DFT results

[r²SCAN+rVV10] AlN(10-10), with one F on each top Al and one H on each top N, Cl atom (bonded to Mo; accepting 2 H bonds from N; one of 2 alike) of intact adsorbed MoO2Cl2, at a coverage of 1.08/nm²: Cl–Mo bond length = 2.34 angstrom, shortest accepted hydrogen-bond distance r(H···A) with N as donor = 2.55 angstrom, perpendicular height above the outermost heavy atom of the adsorbate-free substrate = 1.3 angstrom
[r²SCAN+rVV10] clean Ta(110), Cl atom (bonded to Mo, and to 3 Ta of the surface; one of 4 alike) of intact adsorbed MoCl5, at a coverage of 0.81/nm² (remark: at best metastable, as a reacted form is lower): Cl–Mo bond length = 2.57 angstrom, min. Cl-Ta bond length (to surface) = 2.59 angstrom, longest Cl–Ta bond length to the surface = 2.73 angstrom, perpendicular height above the outermost heavy atom of the adsorbate-free substrate = 2.0 angstrom